DFT results

The reaction O-H* + HfCl4 → O-HfCl3* + HCl on low-cristobalite SiO2(101) carrying 4.9 single (non-geminal) silanols per nm² (cell footprint 1.63 nm²) was studied in r²SCAN+rVV10, where its H–Cl separation at the saddle point for the bond that forms equals 1.52 Å, its Hf–O separation at the saddle point for the bond that forms equals 1.90 Å, its O–H separation at the saddle point for the bond that breaks equals 1.25 Å, its Hf–Cl separation at the saddle point for the bond that breaks equals 2.61 Å, its minimum possible magnitude of the transition state's imaginary frequency equals 117 cm^-1 and its ZPE contribution to the energy of the transition state measured from the separated reactants equals -0.09 eV.
The reaction Si-H* + ZrCl4 → Si-ZrCl3* + HCl (ligand exchange on a hydrogen-ended surface) on Si(100)-(2×1)-H with singly H-terminated dimer atoms (cell cross-section 1.18 nm² parallel to the surface) was studied in r²SCAN+rVV10, where its TS distance between the H and Cl atoms that become bonded equals 1.35 Å, its TS distance between the Zr and Si atoms that become bonded equals 2.78 Å, its transition-state interatomic distance of the Si–H bond broken in the reaction equals 2.30 Å, its transition-state interatomic distance of the Zr–Cl bond broken in the reaction equals 2.81 Å and its lower bound on the imaginary mode frequency at the first-order saddle point equals 233 cm^-1.
Within r²SCAN+rVV10, the reaction O-H* + ZnCl2 → O-ZnCl* + HCl (first ligand exchange) on hydroxylated β-Ga2O3(010), with 5.8 terminal OH and 5.8 bridging OH per nm² (1.37 nm² cell) (remark: the saddle covers only a later part of the step) is found to have a TS distance between the H and Cl atoms that become bonded of 1.47 Å, a TS distance between the Zn and O atoms that become bonded of 2.01 Å, a transition-state interatomic distance of the O–H bond broken in the reaction of 1.41 Å, a transition-state interatomic distance of the Zn–Cl bond broken in the reaction of 2.85 Å and a lower bound on the imaginary mode frequency at the first-order saddle point of 680 cm^-1.
The reaction N-H* + HfCl4 → N-HfCl3* + HCl on θ-TaN(0001), with a full layer of NH in the places of the next N (0.89 nm² cell) was studied in r²SCAN+rVV10 (remark: its electronic state is in doubt), where its H–Cl separation at the saddle point for the bond that forms equals 1.49 Å, its Hf–N separation at the saddle point for the bond that forms equals 2.19 Å, its N–H separation at the saddle point for the bond that breaks equals 1.43 Å, its Hf–Cl separation at the saddle point for the bond that breaks equals 3.34 Å, its minimum possible magnitude of the transition state's imaginary frequency equals 627 cm^-1 and its ZPE contribution to the energy of the transition state measured from the separated reactants equals -0.15 eV.